Calculated properties

With HISS, we obtain for nitrogen on the oxygen site near the interface of a-HfO$_{2}$ on a-InGaZn$_{4}$O$_{7}$ (z = 2.7 Å into amorphous InGaZn$_{4}$O$_{7}$, with z = 0 at interface 1) (remark: one site in one model; a metastable level in HSE06; the glass itself may hold the carrier; includes a wider rearrangement of the stack; an unsure charge correction; its depth differs with its charge; the same calculation in HSE06 missed its lab check) a (+4/+3) charge transition level above the VBM of amorphous InGaZn$_{4}$O$_{7}$ of 3.00 eV.